Pd2Si (space group P-62m), randomly placed interstitial O atoms, 5.8 per 100 lattice sites by PBEsol (remark: part may come from the host's own distortion; many defects may have changed form on relaxing; a cell changed shape, which a film might not allow) → atomic RMSD from ideal lattice sites 0.27 Å, largest principal strain against the perfect crystal at equal volume (in any cell, uncertain by up to 2 points) 3.2 %, average number of Si neighbors per interstitial atom 1.9, average number of Pd neighbors per interstitial atom 0.7
SiBrI3 adsorbed on the Si-terminated (112) surface of tetragonal MoSi2 by optB88-vdW//rev-vdW-DF2 (remark: the same calculation in rev-vdW-DF2 missed its lab check on binding energies) → G_ads (harmonic), 10 Pa, 200 °C 0.40 eV, G_ads (harmonic), 10 Pa, 300 °C 0.67 eV, G_ads (harmonic), 10 Pa, 400 °C 0.93 eV
bare CoSi2(111), ending in a Si-Co-Si trilayer, surface Co atom (bonded to 7 Si, and to Cl of the adsorbate; 0.5 Å below the adsorbate-free surface's top heavy atom) beside reacted SiMeCl3 (split into CH3Cl2Si (on Co and Si) and Cl (on Co and Si)), coverage 0.91 per nm² by RPBE ΔSCF on r2SCAN+rVV10 geometries (remark: its lab check passed, but had no case like this; other products may be lower) → Co 2p3/2 core-level shift with respect to the substrate line -0.26 eV
ReCl4 → ReCl3 + Cl (gas phase) by PBE0-D3(BJ)//ωB97X-D3(BJ) (remark: not checked against measurements) → D_0 3.28 eV
TiO2:Zr (rutile, 2 Zr_Ti in 8 f.u.), one quasi-random cell, stress-free, space group P1, the ideal rutile cell's axes a ≤ b, single domain at 0 K and fixed strain by PBEsol (remark: the same calculation in r2SCAN+rVV10 missed its lab check; the cell is polar, so this may be a frozen ferroelectric's response; undoped rutile TiO2 comes out much too soft) → Tr(ε_static)/3 110, a-axis static dielectric constant 96.9, static dielectric constant along b 127, static permittivity εc 108
an isolated pair of neutral Ca and As atoms, lowest electronic state found, relative to the separate atoms by scalar-relativistic PBE0 (remark: not checked against measurements) → V(r = 1.1 Å) 74.77 eV, V(r = 1.2 Å) 48.94 eV, V(r = 1.3 Å) 32.30 eV, V(r = 1.4 Å) 21.57 eV, V(r = 1.5 Å) 14.56 eV, V(r = 1.6 Å) 9.759 eV
amorphous HfO2 with 6.7 OH per nm², inhibitor layer of tris(dimethylamino)(methyl)silane (bound by SiMe(NMe2)3 + H* → SiC5H15N2* + C2H7N), 1.19 nm² cell by rev-vdW-DF2//r2SCAN+rVV10 (remark: r2SCAN+rVV10 missed its lab check on layers' densities and losses; one patch of a glass that a learned potential made; this layer may not form) → incremental reaction energy per molecule from 0 to 0.8 molecules per nm² -1.27 eV, incremental reaction energy per molecule from 0.8 to 1.7 molecules per nm² -1.26 eV, incremental reaction energy per molecule from 1.7 to 2.5 molecules per nm² -0.28 eV
Ca-substituted m-phase Hf0.5Zr0.5O2 (P21/c) with a Ca cation fraction of 9.38% and a compensating O-vacancy fraction of 4.69%, relaxed lattice parameters and positions (zero stress), one Zr15Hf14Ca3O61 SQS, no configurational averaging by LDA → mean static relative permittivity at constant strain 17.7, lowest principal low-frequency permittivity at constant strain, electronic plus ionic 15.5, middle principal static relative permittivity at fixed strain 18.1, highest principal static relative permittivity at constant strain 19.3
a free-standing (001) film of 6 cation layers cut from polar orthorhombic (Pca21) ZrO2, polar axis c, with 4 H2O taken up on each face and 1 × (H⁺ taken off on the positive face and H⁺ added on the negative face) per 27 Å² cell by one-shot HSE06 on r2SCAN+rVV10 orbitals and geometries (remark: not checked against measurements) → surface energy γ (mean of both faces, relative to the crystal and free H2O at 0 K) -0.71 J/m^2, energy with respect to the bulk monoclinic (P21/c) phase and isolated H2O at 0 K -135.2 meV per cation, parent-crystal ΔE vs. bulk monoclinic (P21/c) 62.4 meV per cation
Ti2AlC (space group P63/mmc), Al migration by the vacancy mechanism, self-diffusion by r2SCAN → ground-state relaxation volume 0.1 Å³, saddle-point relaxation volume 2.1 Å³
clean (111) surface of copper, tricarbonyl(trimethylenemethane)ruthenium adsorbed on a full inhibitor layer of pyridine (bound by pyridine → C5H4N* + ½ H2; 4.7 per nm²), less one molecule per cell,, slab cell with a surface area of 1.48 nm² by rev-vdW-DF2//r2SCAN+rVV10 (remark: not checked against measurements) → adsorption energy for molecular (undissociated) adsorption, negative if favourable -0.49 eV
Si4O5N2 (amorphous), one H2O molecule by rev-vdW-DF2 on r2SCAN+rVV10 geometries (remark: not checked against measurements; a learned potential made the glass; for the intact gas, which may also react with the glass; in some cells a lower path may be missing, or the top is approximate, as no saddle converged) → gas permeation barrier, taken as the maximum insertion energy along the easiest path through the glass with respect to the free gas (median of 5 supercells) 0.76 eV, overall diffusion barrier along the optimal minimum-energy path (MEP) through the glass, referenced to the lowest-energy site (5-cell median) 1.34 eV
O_i in a-Ga2O3, Fermi level at the conduction band edge, relative to ½O2 by HSE06 (relaxed in HSE06) (remark: a learned potential made the glass; not checked against measurements, and a related check on crystals missed) → site-to-site standard deviation of the formation energy in charge state 0 0.26 eV, site-to-site standard deviation of the formation energy in charge state -1 0.34 eV, site-to-site standard deviation of the formation energy in charge state -2 0.40 eV
gas-phase reaction [LaBr3]2 → 2 LaBr3 by ωB97M(2)//PBE0-D3(BJ) (remark: not checked against measurements) → dissociation enthalpy at 298 K 205.0 kJ mol⁻¹
the reaction cyclo[C(CH3)(O)CHCHCHCH]* → CH3C(O)CHCHCHCH* on Rh(111) by RPBE//rev-vdW-DF2 (remark: not checked against measurements) → ΔrE for separately adsorbed species -0.23 eV
pristine platinum (111) surface, one impact of a neutral 6.8 eV Xe atom, 45° off-normal incidence, aimed along a line 1.09 Å from one top-layer Pt atom and 1.00 Å from another, substrate temperature 0 K, depths relative to the highest substrate atom, negative above it by r2SCAN molecular dynamics (remark: one trajectory, not a mean) → kinetic energy of the target slab 352.1 fs into the simulation 1.53 eV, kinetic energy of the target slab 394.1 fs into the simulation 1.31 eV
gaseous AlEt, name: ethylaluminium by B2GP-PLYP-D3(BJ)//ωB97X-D3(BJ) → ionisation energy (vertical) 7.48 eV, AIE 7.39 eV
amorphous indium zinc oxide with an atomic In:Zn ratio of 1:2, O atom (bonded to 2 In and 2 Zn; 2.39 Å from the defect) at interstitial H (charge -1; as H on metal; nearest metals Zn at 1.6 Å, In at 2.0 Å, Zn at 2.3 Å, Zn at 2.8 Å and In at 3.3 Å) by r2SCAN (remark: such values missed their lab check; a learned potential made the glass; usually not the lowest form at this charge) → ¹⁷O QCC (C_Q) 2.71 MHz, quadrupolar asymmetry parameter ηQ 0.70
hydrogenated amorphous silicon nitride (SiN:H) with 20% H (modelled as Si44N62H26), reaction Si-H + HBr → Si-Br + H2 of one molecule with one Si-H bond, at one 1.48 Å bond picked as typical, with the attacked Si bonded to 2 H and 2 N, and the leaving H to 1 Si by r2SCAN+rVV10 (remark: barely checked against measurements; the glass is a bond-switching model; other bonds change too; probably about 0.2 eV too low, to judge by coupled cluster on molecules) → TS energy (relative to the isolated molecule and bare glass) 1.86 eV, energy barrier relative to the most stable pre-reaction complex at the bond 0.13 eV
CoAl (space group Pm-3m), free-standing 1.22 nm thick (111) film, 15 atomic layers, both faces Al-terminated, 300 K, current along [1-21] by r2SCAN on rescaled PBEsol geometries (remark: not checked against measurements) → ballistic conductance per unit width 8.82 G₀/nm, area-specific ballistic conductance G_bal/A 0.559 ×10¹⁵ S/m², ratio of ballistic conductance per cross-sectional area to that of the bulk 1.45, conductivity relative to bulk at the same constant relaxation time 1.07
Al_Ti in the outermost atomic layer of Ti(0001) by RPBE on rescaled rev-vdW-DF2 geometries (remark: the same calculation in rev-vdW-DF2 missed its lab check on pure metals; magnetic, but relaxed without spin) → substitutional formation energy E_form (Al supplied by solid aluminum, Ti removed to solid titanium) -1.28 eV, segregation energy relative to the equivalent site 4.5 Å below the surface (negative if this site is favored) -0.32 eV
TiAl3 (space group I4/mmm), N migration by the interstitial mechanism, at the highest saddle for diffusion within the (001) plane, N next to 3 Al and 1 Ti by r2SCAN → net Bader charge of nitrogen -2.22 e, QTAIM atomic basin volume of N 14.0 Å³
gaseous PdOF, name: fluorooxopalladium by binary-encounter-Bethe (BEB) theory on Hartree-Fock orbitals with an ωB97M-V threshold (remark: not checked against measurements; Hartree-Fock's electronic state may differ from DFT's) → electron-impact ionization rate constant (Maxwellian EEDF, Te = 2 eV) 5.3e-17 m³/s, electron-impact ionization rate constant (Maxwellian EEDF, Te = 3 eV) 6.2e-16 m³/s, electron-impact ionization rate constant (Maxwellian EEDF, Te = 5 eV) 5.4e-15 m³/s, electron-impact ionization rate constant (Maxwellian EEDF, Te = 10 eV) 3.5e-14 m³/s
dimerized Si(100)-(2×1) with one terminal Si-H bond per dimer atom, etch step (*O)(*Si)(*SiH)SiH + HCl(g) → (*Si)(*SiH)SiHCl + *OH (HCl breaking the Si-O back bond; O inserted in one of its back bonds), 1.18 nm² slab model by rev-vdW-DF2//r2SCAN+rVV10 (remark: r2SCAN+rVV10 missed its lab check on barriers) → Ea (from the adsorbed state) 0.93 eV, barrier height relative to the separated reactants 0.62 eV, reverse barrier 0.16 eV, overall activation energy (maximum energy increase from any state to any subsequent state) 0.93 eV